## scandium gallium oxide ScGaO<sub>3</sub> (space group No. 161)
DFT-PBEsol results
atomic volume: 10.6 Å^3/atom